{"formula": "gallium(III) nitride", "case": "Fe_Ga-P_N complex, Cs-symmetric defect, net charge -1", "xc": "HSE06 at r²SCAN's lattice", "mean distance from P to 3 Ga neighbours (for the defect's P) [Å]": 2.198}
{"formula": "hexagonal zirconium boride", "sg": "#191", "case": "vacancy-mediated rhodium diffusion, substitutional on the Zr site, paired with V_Zr", "xc": "PBEsol on r²SCAN geometries", "remark": "not checked against measurements; activation energies built on it missed their lab check", "migration barrier (within the (001) plane) [eV]": 4.88, "top of the highest hop in which the guest moves (above the lowest guest-vacancy pair) [eV]": 2.67}